DFT results

Q: What does DFT-r2SCAN give for an O atom (bonded to 1 In, 1 Ga and 2 Zn; 3.75 Å from the defect) at an O vacancy (charge +2; the missing O was bonded to 3 Ga; nearest metals Ga at 1.7 Å, Ga at 2.1 Å, Ga at 2.7 Å, Ga at 2.7 Å and In at 3.3 Å) in InGaZnO4 quenched into the amorphous state at 3 K ps⁻¹ (remark: such values missed their lab check; a learned potential made the glass; includes a lasting rearrangement of the glass)?
A: The quadrupole coupling C_Q of ¹⁷O is -3.28 MHz and the field-gradient asymmetry η is 0.86.

Q: What does DFT-PBEsol give for t-HfO2 (space group P42/nmc) with 6.25% Ce placed in adjacent cation planes in turn, the planes perpendicular to c of the polar phase (stress-free, Hf30Ce2O64 cell) (remark: the same calculation in r2SCAN+rVV10 missed its lab check; functionals disagree widely)?
A: The mean static permittivity (at fixed strain) is 79.0, the lowest principal static permittivity (at fixed strain) is 19.5, the middle principal static permittivity (at fixed strain) is 103.8 and the highest principal static permittivity (at fixed strain) is 113.8.

Task: estimate the RPBE result for oxygen at the coincidence-lattice interface of copper (111) with the (0001) face of β-phase Si3N4 (one solute atom per 0.50 nm², matched at 9:1 surface cells, rotated by 0°, Si3N4 strained by -0.3% and -0.3%) (remark: not checked against measurements; an idealized interface, with no sites tried inside the Si3N4).
Answer: segregation energy from an interstitial site in bulk Cu (negative if bound) (most stable site) -2.88 eV

Task: estimate the PBE0-D3(BJ)//ωB97X-D3(BJ) result for gaseous TaBr4⁻ (triplet, anion of: tantalum tetrabromide) (remark: the singlet is spin-contaminated, so the true gap is probably about twice this).
Answer: electronic energy of the singlet relative to the triplet 0.29 eV

Q: What does rev-vdW-DF2 give for the H-loss step CH2CCHC(CH2)O* → CH2C(O)CHCCH* + H* on the ScSi(010) slab (Sc/Si-terminated, bulk cell edges c < a < b) (remark: not checked against measurements)?
A: The reaction energy (each species adsorbed separately) is -0.01 eV.

Task: estimate the DFT-r2SCAN result for the Σ9 (771)/(-5-57)[1-10] asymmetric tilt grain boundary in diamond-cubic C (remark: a lower structure may exist).
Answer: shortest C-C distance 1.44 Å

Task: estimate the LC-ωPBE-D3(BJ)/SMD//B3LYP-D4 result for the aqueous cleavage of the Ge-S bond of Ge(OH)3-SGeH3 (a cluster model of sulfur-passivated germanium) by F⁻ (3 further explicit waters, etchant at 1 mol/L, associative path) (remark: this method missed its lab check).
Answer: Gibbs energy of the reactant complex relative to the separated reactants (25 °C) 23.8 kJ/mol, Gibbs energy of the first transition state relative to the separated reactants (Ge-F forms, 25 °C) 45.7 kJ/mol, Gibbs energy of the intermediate relative to the separated reactants (adduct, 25 °C) 28.8 kJ/mol, Gibbs energy of the second transition state relative to the separated reactants (Ge-S breaks, 25 °C) 57.4 kJ/mol and Gibbs energy of the product complex relative to the separated reactants (25 °C) 44.7 kJ/mol

Task: estimate the DFT-HSE06 result for F on O's site next to a vacancy of O in HfO2 in Pca21 (in its lowest form at each charge) (remark: not checked against measurements).
Answer: relaxation volume (charge -1, Fermi level at the valence band top) 1.1 Å³, relaxation volume (charge -1, Fermi level at the conduction band bottom) -0.3 Å³, slope of the formation energy with tensile biaxial strain in the (001) plane (charge -1, Fermi level at the valence band top) -2 meV/% and slope of the formation energy with tensile strain under uniaxial stress along [100] (charge -1, Fermi level at the valence band top) 23 meV/%

Q: What does DFT-HSE06 give for Cl on O's site next to a vacancy of Al in alpha-Al2O3 in R-3c (charge +1, spin 1/2, about C1 symmetry, nucleus: Al with 6 O at 1.80 to 1.98 Å, 1.92 Å from the atom with the most spin) (remark: the ground state is unsure; the isotropic part lacks core polarization)?
A: The principal ²⁷Al hyperfine value (smallest in size) is -12.5 MHz, the principal ²⁷Al hyperfine value (middle in size) is -14.6 MHz and the principal ²⁷Al hyperfine value (largest in size) is -15.3 MHz.

Q: What does DD-r2SCAN give for a Sc_{Si} center in alpha-quartz silicon(IV) oxide (in its lowest form at each charge) (remark: not checked against measurements)?
A: The transition level above valence band (0/-1) is 3.22 eV, the pressure coefficient of the transition level's height above the valence band (0/-1) is 11 meV/GPa and the pressure coefficient of the transition level's depth below the conduction band (0/-1) is 118 meV/GPa.

Task: estimate the r2SCAN+rVV10 result for the (31-40) 180° domain wall in wurtzite InN (an IDB* with a kink every 3½ cells, whose step moves those kinks, at -2% biaxial strain across the polar axis) (remark: this method missed its lab check; one structure has almost no gap).
Answer: expansion across the wall 7 pm

Task: estimate the DFT-r2SCAN result for an excess chlorine atom in a-Ta4N5 (in one cell, at the most stable site, with nearby atoms Ta 2.38, Ta 2.45, Ta 2.48, N 2.68 Å away) (remark: a most stable site has a host atom moved to another place, and a lower one may have been missed; a learned potential made the glass).
Answer: Bader charge of Cl -0.65 e, rough partial volume of Cl 17.8 Å³ and largest displacement of a host atom (one of N) 2.21 Å